An O atom (bonded to 2 Ga and 1 Zn; to 1 In, 1 Ga and 1 Zn without the defect; 3.45 Å from the defect) at interstitial H (charge -1; as a hydroxyl; nearest metals Ga at 2.4 Å, In at 2.5 Å, In at 2.7 Å, In at 2.9 Å and In at 3.1 Å) in amorphous form of InGaZnO4 was studied in DFT (r2SCAN) (remark: such values missed their lab check; a learned potential made the glass; metals trap two of the electrons, and in HSE06 such forms are almost never as stable as charge +1; includes a lasting rearrangement of the glass), where its quadrupole coupling C_Q of ¹⁷O equals 4.41 MHz and its field-gradient asymmetry η equals 0.31. An O atom (bonded to 1 In and 3 Ga; 3.06 Å from the defect) at an O vacancy (charge 0; the missing O was bonded to 2 Ga and 1 Zn; nearest metals Zn at 1.5 Å, Ga at 1.6 Å, Ga at 2.3 Å, Ga at 2.5 Å and Ga at 3.4 Å) in amorphous In-Ga-Zn oxide (In:Ga:Zn = 2:1:1) was studied in LAK on r2SCAN geometries (remark: such values missed their lab check; a learned potential made the glass), where its quadrupole coupling C_Q of ¹⁷O equals -1.59 MHz. Within r2SCAN with semicore states, an O atom (bonded to 3 In at 2.08 to 2.09 Å) in amorphous mixed oxide of indium, gallium and zinc in the atomic proportions 4:2:3 (non-defective cell, melt-quench realization 5) (remark: such values missed their lab check; a learned potential made the glass) is found to have a quadrupole coupling C_Q of ¹⁷O of 4.93 MHz. Within HSE06 on r2SCAN geometries, an O atom (bonded to 3 In and 1 Ga; to 2 In and 1 Ga without the defect; 3.93 Å from the defect) at interstitial H (charge +1; as a hydroxyl; nearest metals In at 2.5 Å, In at 2.6 Å, In at 2.8 Å, In at 2.9 Å and In at 2.9 Å) in amorphous In-Ga-Zn oxide (In:Ga:Zn = 10:1:1) (remark: such values missed their lab check; a learned potential made the glass; the structure isn't a minimum in HSE06; includes a lasting rearrangement of the glass) is found to have a quadrupole coupling C_Q of ¹⁷O of 2.73 MHz.